Computed values

GGA-PBE gives ordered Ga0.8Al0.2As [#82] a mass per unit volume of 4.768 g/cm3, an average nearest-neighbor distance ⟨dNN⟩ of 2.485 Å, a lattice parameter a of 9.084 Å, a c of 5.744 Å and an avg. NN distance at the As site (4 neighbors) of 2.488 Å.
GGA-PBEsol predicts that Mn2CoNi [#123] has a net spin moment of 2.16 μB per atom.
HSE06@PBE gives Ge4N4OS [Cm] (+2% uniaxial strain along [010]) a calculated minimum vertical band gap of 4.046 eV.
GGA-PBEsol predicts that Ta2VN3 [#143] has a heat of formation of -1.33 eV atom⁻¹.
GGA-PBEsol predicts that Pb3Si5 [#21] has a density of states within about 0.2 eV of the Fermi energy of 0.433 states/eV per atom.
GGA-PBEsol predicts that Ca2ZrSnO6 [#123] has a heat of formation of -2.70 eV atom⁻¹.
GGA-PBE gives ordered Mg0.5Zn0.5O [#115] a lattice parameter a of 3.284 Å, a c of 4.550 Å, a mass per unit volume of 4.117 g/cm3 and an average nearest-neighbor distance ⟨dNN⟩ of 1.991 Å.
LDA predicts that yttrium monoantimonide [#216] has a calculated minimum vertical band gap of 1.381 eV.
GGA-PBE gives TiReB [Fmmm] a heat of formation of -0.60 eV atom⁻¹.
GGA-PBE gives MgS2 [#166] (R-3m symmetry prior to optimization) a frequency of the lowest Γ-point optical mode (negative values denote imaginary frequencies) of 164.1 cm⁻¹.
GFN1-xTB (tight binding) predicts that TaSi4C5 [#44] has a density of states within about 0.2 eV of the Fermi energy of 0.447 states/eV per atom.
MACE-MPA-0 (machine-learned potential) predicts that Li2LaCd [#225] (same cell size and shape as Li2LaIn) has a polycrystalline P-wave velocity of 3.121 km/s, an aggregate shear-wave velocity VS of 1.552 km/s and a ΘD (elastic) of 184.6 K.
PET-MAD-S 1.6 (machine-learned potential) predicts that ordered Ta0.5Nb0.5N [#5] (ε_biax = +0.5% in the (010) plane) has an energy difference ΔE with respect to the unstrained lattice of 0.909 meV atom⁻¹ and an average in-plane stress (σxx + σyy)/2 (tensile > 0) of 2.590 GPa.
GGA-PBE predicts that tetratantalum hafnium pentacarbide [#166] (ε_biax = +1% in the (0001) plane) has a density of states within about 0.2 eV of the Fermi energy of 0.271 states/eV per atom.
PET-MAD-S 1.6 (machine-learned potential) gives Y3Sc2GaN6 [#8] a volume of 12.8 Å3/atom.
PET-OMat-S (machine-learned potential) predicts that FeB-type TiSi [Pnma] (+1.6% uniaxial strain along [010]) has an energy difference ΔE with respect to the unstrained lattice of 2.271 meV atom⁻¹ and a longitudinal stress in uniaxial tension (+) or compression (−) of 3.104 GPa.
CHGNet 0.3.0 (machine-learned potential) gives Ba2VCrO6 [P4/mmm] (remark: without LO-TO splitting) an ω_max(Γ) of 558 cm⁻¹.
GGA-PBE gives wurtzite GaP [P63mc] (-1.5% biaxial strain in the (0001) plane, other dimensions held) a conduction-band effective mass of 0.33 mₑ. Measurements on GaP (F-43m) find an electron mass of 0.25 m_e (n-type, cyclotron mass, B along [100], pulsed-field cyclotron resonance).
PET-MAD-S 1.6 (machine-learned potential) gives Tl2BrI [P4/mmm] an elastic tensor component C44 of 11.28 GPa.
revTPSS gives HfSi3O8 [#156] (same cell size and shape as GeSi3O8) a calculated VBM–CBM gap of 5.05 eV.
LDA gives ordered Nb0.8Ta0.2N [#139] (remark: doubtful: it includes the strain energy of another functional's geometry) a heat of formation of -1.39 eV atom⁻¹.
AM05 gives NaBeAs [#194] (P63/mmc symmetry prior to optimization) a heat of formation of -0.33 eV atom⁻¹.
GGA-PBE gives cotunnite-type barium dihydride a calculated VBM–CBM gap of 2.69 eV.
GGA-PBEsol predicts that Ti6SeS5 [#187] (ε_biax = -1.5% in the (0001) plane) has a volume of 14.3 Å3/atom.